Computed values

At the r2SCAN level, one oxygen atom introduced into the amorphous WSi2 structure (mean over cells, at the highest saddle of the easiest endless path) (remark: a learned potential made the glass) shows a distance from O to the nearest host atom of 1.70 Å and a coordination number of O of 3.7.